Computed values

Pca2_1 HfO$_{2}$ (111) slab in vacuum (6 cation layers), [001] polar axis, 1×2 in-plane cell, 2 OH⁻ per 90 Å² cell bound to the positive side, each balanced by one H⁺ bound to the negative side | r2SCAN+rVV10 (remark: not checked against measurements) | longitudinal surface stress along the 7.11 Å edge of the surface cell (negative if compressive): 4.94 N/m | surface stress component perpendicular to the 7.11 Å axis (positive in tension): 3.47 N/m | unsigned shear surface stress along the cell's 7.11 Å side: 0.45 N/m